Computed values

Rb2ReBr6 [Fm-3m], (111) surface, 12.1 Å film; hybrid DFT (HSE06) (remark: not the ground state); surface energy: 0.05 J/m2
Co2Pd3Ni [P3m1], (11-20) face, slab thickness = 6.6 Å; hybrid DFT (HSE06); magnetic moment: 1.02 μB/atom
ordered Mg0.875Zn0.125O [P4/mmm], neutral missing O atom (site 3 of 4), 32-atom simulation cell, with respect to the elemental phases; DFT-PBEsol; formation energy: 5.60 eV
chalcopyrite AgGaSe2, Cu atom occupying an Ag lattice site, 1-in-10 replacement; DD-RSH-CAM; calculated widest gap near the Fermi level: 1.851 eV; calculated gap between filled and empty levels: 1.851 eV [lab value: undoped AgGaSe2 (chalcopyrite, I-42d): band gap 1.8 eV (298 K, direct)]
VMo3N4 [P-6m2], neutral H interstitial, 32-site supercell; DFT-PBEsol; density of states within about 0.4 eV of the Fermi level: 0.375 states/eV per atom
In2Sb4Te9 [Cm], sheet, 1-layer slab; HSE06+D3; cleavage energy: 0.24 J/m2
Ca2Al3Si4 [P21], Na atom occupying a Ca lattice site (site 1 of 2), 1-in-8 replacement; hybrid DFT (HSE06); substitution energy: 1.05 eV
MgLaAu4Zn2 [R-3m], (10-10) surface, 6.4 Å film; hybrid DFT (HSE06) (remark: doubtful: it includes the strain energy of another functional's geometry); surface energy: 0.96 J/m2
IrRh2 [I41/amd], (001) face, slab thickness = 22.8 Å; WC (remark: doubtful: it includes the strain energy of another functional's geometry); surface energy: 3.12 J/m2
Ag4Cu3 [C2/m], (001) face, slab thickness = 15.1 Å; DFT (r2SCAN); work function: 4.15 eV
Sr2Ca2La4In7Sn [R-3m], far configuration; GAM (remark: doubtful: it includes the strain energy of another functional's geometry); interaction energy of the pair (negative for attraction): 0.018 eV
ordered Y4CSe1.5S0.5 [C2/m]; DFT-PBEsol; density of states within about 0.4 eV of the Fermi level: 0.572 states/eV per atom; energy of mixing from Y4CS2 and Y4CSe2 in the Cmmm structure: 3.403 meV/atom
ordered Mg0.2Cd0.2Zn0.6Te [Imm2], (100) face, slab thickness = 4.4 Å; hybrid DFT (HSE06); surface energy: 0.22 J/m2
MgZnSe2 [Pmn21]; hybrid DFT (HSE06); calculated smallest direct gap: 2.884 eV
Fe4PdNi7 [P-1], neutral Ni-on-Fe antisite (next to 3 Fe, 8 Ni and 1 Pd), 24-atom cell, from the pure elements; r2SCAN+rVV10 (remark: doubtful: it includes the strain energy of another functional's geometry); formation energy: -0.03 eV
KLaGeSe4 [P21], Br substituting for Se (site 4 of 4), 1 in 16; hybrid DFT (HSE06); calculated widest gap near the Fermi level: 1.882 eV; calculated gap between filled and empty levels: 0.000 eV
KRb4AuO2Te [P4/mmm]; hybrid DFT (HSE06); shear modulus (Hill average): 9.94 GPa; Young's modulus (Hill average): 25.82 GPa; elastic constant C11: 38.04 GPa; elastic constant C12: 7.62 GPa; elastic constant C13: 14.22 GPa; elastic constant C33: 47.92 GPa
BeAg2SiTe2Se2 [C2]; DFT-PBEsol; electron effective mass: 0.13 m_e
Sc3BC3 [P4/mmm]; SOGGA; density of states within about 0.4 eV of the Fermi level: 0.270 states/eV per atom
Ga2S3 [I41md], Ge atom occupying a Ga lattice site, 1-in-16 replacement; DD-r2SCANH (remark: doubtful); calculated widest gap near the Fermi level: 1.774 eV [lab value: undoped Ga2S3 (Cc): band gap 3.2 eV]
Zr2ZnC [Cmcm], (001) face, slab thickness = 6.8 Å; AM05 (remark: doubtful: it includes the strain energy of another functional's geometry); surface energy: 1.90 J/m2
KIrF6 [R-3m], (11-20) face, slab thickness = 3.8 Å; DFT-PBEsol; surface energy: 0.07 J/m2
Sc7Si2Te2 [Imm2], In substituting for Si, 1 in 6; DFT-PBEsol; substitution energy: 1.18 eV
AgCu6 [I4/mmm], Pt atom occupying an Ag lattice site, 1-in-5 replacement; DFT-PBEsol; substitution energy: -0.60 eV
Cu2HgSnS2Te2 [C2], Mg atom occupying a Cu lattice site, 1-in-8 replacement; DFT (LDA); density of states within about 0.4 eV of the Fermi level: 0.221 states/eV per atom
Ge5Si [P21/m]; DFT-PBEsol; calculated band gap: 0.17 eV
Bi2Sb2S3Te3 [Pm], sheet, 2 layers; HSEsol+SOC (remark: doubtful); electron affinity: 5.08 eV
Ca2Ag3Ga4Al [P-4m2], neutral missing Ag atom (5-fold site), 30-site supercell; v2-sregTM; density of states within about 0.4 eV of the Fermi level: 0.452 states/eV per atom
Sr2Rh3AgSb4 [P-4m2]; DFT (r2SCAN); density of states within about 0.4 eV of the Fermi level: 0.535 states/eV per atom
PbGe2F6 [C2/m], neutral interstitial Pb, 36-site supercell; DFT (r2SCAN); largest shift of a host atom: 1.045 Å
Mn3Cr5Co [Imm2]; MACE-MPA-0 (machine-learned potential); bulk modulus: 121 GPa
ordered Hg0.75Zn0.25Te [R3m], (11-20) face, slab thickness = 4.5 Å; HISS; ionization potential: 5.78 eV